Computed values

hydroxylated monoclinic HfO2(001), with 7.6 bridging OH per nm², then modified (OH replaced by Br: 0.9 per nm²), recoil ejection of HfBr from the surface, kick along the outward normal to the group HfBr as a whole, which has 6 Hf-O bonds to the surface and whose Hf lies 2.44 Å below the highest atom, 1.06 nm² cell at 0 K, one trajectory after a recoil of 17.0 eV, the departing fragment being the kicked atoms with any ligands that hung on them, less any that have broken away by r2SCAN molecular dynamics (remark: may be off, as the trajectory didn't conserve energy well) => F<sub>restore</sub> on the departing fragment, t = 14.8 fs 5.39 eV/Å, F<sub>restore</sub> on the departing fragment, t = 31.3 fs 4.31 eV/Å, F<sub>restore</sub> on the departing fragment, t = 47.8 fs 4.37 eV/Å, F<sub>restore</sub> on the departing fragment, t = 65.8 fs 4.29 eV/Å, F<sub>restore</sub> on the departing fragment, t = 88.3 fs 5.72 eV/Å, F<sub>restore</sub> on the departing fragment, t = 115.3 fs 3.35 eV/Å